Calculated properties

formula  symmetry  case  method  remark  surface energy σ [J/m^2]  experiment
YPt5Al2  I4/mmm, no. 139  (100) facet, 4.1 Å thick layer  DFT-r2SCAN  -  1.7  -
VRu3  Pm-3m  (111) surface, 8.7 Å film  DFT-r2SCAN  -  2.3  -
Mo2CoB2  Immm, no. 71  (100) facet, 6.3 Å thick layer  DFT-r2SCAN  -  4.0  -
Hg4ZnSe2Te3  R3m  (11-20) surface, 4.4 Å film  r2SCAN+rVV10  doubtful: it includes the strain energy of another functional's geometry  0.2  -
HfCu4Zn4  I4/mmm  (100) surface, 8.4 Å film  PET-MAD-S 1.6 (machine-learned potential)  -  1.6  -
Ta3Ru4Al  P4/mmm, no. 123  (110) facet, 6.5 Å thick layer  r2SCAN+SOC  doubtful: it includes the strain energy of another functional's geometry  2.5  -
MnRh2Al3  P4/mmm, no. 123  (110) facet, 8.3 Å thick layer  HSEsol  doubtful: it includes the strain energy of another functional's geometry  1.9  -
K2PdS2  Cmc21, no. 36  (010) facet, 17.2 Å thick layer  DFT (LDA)  doubtful: it includes the strain energy of another functional's geometry  0.6  -
TaCuGe  Pnma, no. 62  (001) facet, 14.7 Å thick layer  DFT-HSE06  doubtful: it includes the strain energy of another functional's geometry  2.1  -
Ta5Mo  P-3m1, no. 164  (10-10) facet, 4.0 Å thick layer  DFT-PBEsol  -  3.1  -
Ca2AuGa  P4/mmm, no. 123  (110) facet, 5.0 Å thick layer  mBEEF  doubtful: it includes the strain energy of another functional's geometry  0.6  -
CdO  P63/m  (0001) surface, 5.6 Å film  DFT-HSE06  -  0.7  CdO (Fm-3m): mean surface energy 0.5 J/m² (rough surface enthalpy from heat of dissolution of powder, heat of solution calorimetry)